PET-OMAD-S+D3(BJ) (machine-learned potential) predicts that a 2D sheet of ordered InTe$_{0.5}$Se$_{0.5}$ (space group R3m) (number of layers: 1) has a cleaving energy of 0.49 J m-2.
DFT (r2SCAN) gives a (100) slab of In$_3$Ga$_2$AlP$_6$ (space group C2) (film 12.0 angstroms in thickness) a surface energy γ of 0.77 J m-2.